Computed values

[optPBE-vdW] monoclinic HfPt4In (P21/m): density of states within about 0.4 eV of the Fermi level = 0.366 states/eV per atom
[r2SCAN+D3(BJ)+SOC] monoclinic Mo4ReS8Se2 (Cm): density of states within about 0.4 eV of the Fermi level = 0.437 states/eV per atom
[PBEsol] hexagonal HfPtAl (P-62c), Ni dopant on a Pt site (9-fold site), site fraction 1/12: density of states within about 0.4 eV of the Fermi level = 0.411 states/eV per atom
[r²SCAN] tetragonal FePt2Ni (P4mm), neutral vacant Pt site (next to 4 Ni and 8 Pt), 32-atom supercell: density of states within about 0.4 eV of the Fermi level = 0.827 states/eV per atom, spin polarisation near the Fermi level = -50.39 %, net spin moment of the cell = 36.62 μB, largest spin moment on one atom = 3.332 μB
[PBEsol] tetragonal Sr2Pd4P3Sb (P-4m2), neutral H interstitial, 30-atom supercell: density of states within about 0.4 eV of the Fermi level = 0.448 states/eV per atom
[WC] orthorhombic TiNb5Co6 (Immm): density of states within about 0.4 eV of the Fermi level = 0.954 states/eV per atom
[PBEsol] Sr2Cu2CoO2Se2 (I4/mmm), Mg substituting for Cu, 1 in 8: density of states within about 0.4 eV of the Fermi level = 0.343 states/eV per atom, spin polarisation near the Fermi level = -74.48 %, net spin moment of the cell = 7.828 μB, largest spin moment on one atom = 1.744 μB
[r2SCAN+D3(BJ)+SOC] hexagonal BaHfAs2 (P63/mmc), neutral Hf interstitial, 32-atom supercell: density of states within about 0.4 eV of the Fermi level = 0.275 states/eV per atom
[rVV10] monoclinic VSn2TaSe8 (P2/m), Sb dopant on a Se site (next to 1 Sn and 2 Ta), site fraction 1/16: density of states within about 0.4 eV of the Fermi level = 0.433 states/eV per atom, spin polarisation near the Fermi level = 25.50 %, net spin moment of the cell = 2.243 μB, largest spin moment on one atom = 1.182 μB
[optB86b-vdW] Ca2AlO4 (I4/mmm), neutral Ca interstitial, 35-atom cell: density of states within about 0.4 eV of the Fermi level = 0.631 states/eV per atom
[vdW-DF3-opt2] Ti2GaC MAX phase (P63/mmc), F substituting for C, 1 in 8: density of states within about 0.4 eV of the Fermi level = 0.432 states/eV per atom
[PBEsol] trigonal Zr2O (P-3m1), C dopant on an O site, site fraction 1/9: density of states within about 0.4 eV of the Fermi level = 0.534 states/eV per atom
[PBEsol] cubic Ti2NbIn (Fm-3m), Mn dopant on a Ti site, site fraction 1/16: density of states within about 0.4 eV of the Fermi level = 0.958 states/eV per atom, spin polarisation near the Fermi level = 1.77 %, net spin moment of the cell = 2.139 μB, largest spin moment on one atom = 2.352 μB
[HSE06] CaAu10Cu2 (P-1), neutral Cu vacancy, 26-atom cell: density of states within about 0.4 eV of the Fermi level = 0.234 states/eV per atom
[r2SCAN+rVV10] rhombohedral ScTi15Ni8 (R-3m): density of states within about 0.4 eV of the Fermi level = 1.142 states/eV per atom
[PBEsol] tetragonal Zr3Pd2In (P4/mmm): density of states within about 0.4 eV of the Fermi level = 0.912 states/eV per atom
[PBEsol] tetragonal BaLaAl2O6 (P4/mmm): density of states within about 0.4 eV of the Fermi level = 0.621 states/eV per atom
[r²SCAN] trigonal Co2AuCu3Sn6 (P312), Fe dopant on a Co site (next to 2 Cu and 6 Sn), site fraction 1/6 (remark: doubtful): density of states within about 0.4 eV of the Fermi level = 0.436 states/eV per atom, spin polarisation near the Fermi level = 4.00 %, net spin moment of the cell = 1.437 μB, largest spin moment on one atom = 2.299 μB
[r2SCAN-L] trigonal ordered GeS0.5Se0.5 (P3m1): density of states within about 0.4 eV of the Fermi level = 0.043 states/eV per atom
[HSE06] orthorhombic YIrSn (Pnma), Pd dopant on an Ir site, site fraction 1/8: density of states within about 0.4 eV of the Fermi level = 0.430 states/eV per atom
[r²SCAN] ZrFe5Ga7 (C2): density of states within about 0.4 eV of the Fermi level = 0.445 states/eV per atom, spin polarisation near the Fermi level = -21.05 %, largest spin moment on one atom = 2.719 μB
[LDA] tetragonal Co2NiAl3 (P4/mmm): density of states within about 0.4 eV of the Fermi level = 0.557 states/eV per atom
[TPSS] trigonal Ti2WRu6Al3 (P-3m1), Hf dopant on a Ti site, site fraction 1/6: density of states within about 0.4 eV of the Fermi level = 0.512 states/eV per atom
[vdW-DF-cx] monoclinic VWBC (Pm): density of states within about 0.4 eV of the Fermi level = 0.508 states/eV per atom
[v2-sregTM] orthorhombic Y3Au4Si4 (Immm), Ag dopant on an Au site (3-fold site), 25% Ag doping: density of states within about 0.4 eV of the Fermi level = 0.389 states/eV per atom
[PBEsol] tetragonal Fe3Co4Ga (P4/mmm), neutral Ga-on-Fe antisite (site 3 of 3), 32-atom supercell: density of states within about 0.4 eV of the Fermi level = 0.639 states/eV per atom, spin polarisation near the Fermi level = -36.70 %, net spin moment of the cell = 52.47 μB, largest spin moment on one atom = 2.791 μB
[r²SCAN] tetragonal TaNi7As2 (I4/mmm), neutral Ta-on-Ni antisite (12-fold site), 50-atom supercell: density of states within about 0.4 eV of the Fermi level = 0.597 states/eV per atom
[HSE06] orthorhombic Ru3NiAl6 (Amm2), neutral vacant Ru site (next to 9 Al, 1 Ni and 4 Ru), 30-atom supercell: density of states within about 0.4 eV of the Fermi level = 0.270 states/eV per atom
[r²SCAN] Cu (Fm-3m), Bi substituting for Cu, 1 in 27 (remark: doubtful): density of states within about 0.4 eV of the Fermi level = 0.313 states/eV per atom
[optB86b-vdW] tetragonal ZrRhCuSi2 (I-4m2): density of states within about 0.4 eV of the Fermi level = 0.490 states/eV per atom
[LDA] CaPt3B (P-6m2), N substituting for B, 1 in 6: density of states within about 0.4 eV of the Fermi level = 0.308 states/eV per atom
[LAK] W2Co3CuNi2 (C2): density of states within about 0.4 eV of the Fermi level = 0.594 states/eV per atom